DFT results

A complex of Hf replacing Zr and the O self-interstitial in monoclinic ZrO2 (charge +1, spin 1/2, about C1 symmetry, nucleus: Zr with 8 O at 2.07 to 2.58 Å, 2.58 Å from the atom with the most spin) was studied in DD-PBE0 on HSE06 geometries (remark: this charge is never the stable one; the isotropic part is numerically unsure by about 3 MHz; the isotropic part lacks core polarization), where its isotropic ⁹¹Zr hyperfine coupling a equals 3.08 MHz.

Within HSE06 hybrid DFT, N on O's site in ZrSiO4 (I41/amd) (charge +2, spin 1/2, about C1 symmetry, nucleus: Zr with 7 O at 2.02 to 2.45 Å and 1 N at 2.21 Å, 2.21 Å from the atom with the most spin) (remark: a lower, rearranged state exists; the isotropic part is numerically unsure by about 3 MHz; the isotropic part lacks core polarization) is found to have an isotropic ⁹¹Zr hyperfine coupling a of 6.59 MHz.

A complex of Ca replacing Ga and Zr replacing Ga in beta-Ga2O3 (C2/m) (charge +1, spin 1/2, on the Ga site with 6 O at a mean 2.00 Å and the Ga site with 6 O at a mean 2.00 Å, about C1 symmetry, nucleus: Zr with 6 O at 1.96 to 2.18 Å, part of the defect, 5.15 Å from the atom with the most spin) was studied in HSE06 hybrid DFT (remark: the isotropic part is numerically unsure by about 3 MHz; the isotropic part lacks core polarization), where its isotropic ⁹¹Zr hyperfine coupling a equals 0.03 MHz.

Within PBEsol on HSE06 geometries, a complex of Zr replacing Al and a vacancy on the Al sublattice in wurtzite AlN (charge -1, spin 1/2, about C1 symmetry, nucleus: Zr with 5 N at 1.93 to 2.52 Å, part of the defect, 4.27 Å from the atom with the most spin) (remark: the isotropic part is numerically unsure by about 3 MHz; the isotropic part lacks core polarization) is found to have an isotropic ⁹¹Zr hyperfine coupling a of 0.14 MHz.